| compound | symmetry | method | remark | computed energy gap [eV] |
|---|---|---|---|---|
| Sc₃TiRh₄AsTe₃ | I222, no. 23 | r2SCAN+rVV10 | - | 0.66 |
| LiBiSe₂ | I4₁/amd, no. 141 | DFT-HSE06 | without spin-orbit coupling | 0.83 |
| Na₉CoSi₆O₁₈ | R-3, no. 148 | DFT-HSE06 | - | 4.83 |
| Sc₂In₈O₁₁ | I4/m, no. 87 | DFT-r2SCAN | - | 1.89 |
| ordered PbZr₀.₅Ti₀.₅O₃ | I4mm, no. 107 | DFT-r2SCAN | - | 2.61 |
| Na₂Pb₂Te₃ | R-3m, no. 166 | DFT-HSE06 | - | 1.66 |
| Ba₃Lu₂Y₂O₉ | R3, no. 146 | DFT-HSE06 | - | 5.13 |
| ordered TaNb₂Ga₀.₅Al₁.₅ | Amm2, no. 38 | r2SCAN+rVV10 | - | 0.00 |
| K₂SrHgSb₂ | Pmc2₁, no. 26 | r2SCAN+rVV10 | - | 0.28 |
| Al₃AsS₃ | P6₃mc, no. 186 | r2SCAN+rVV10 | - | 2.49 |
| In₂SbSe₂ | C2/m, no. 12 | DFT-HSE06 | - | 1.06 |
| LiSn₂As₂ | R-3m, no. 166 | DFT-r2SCAN | - | 0.00 |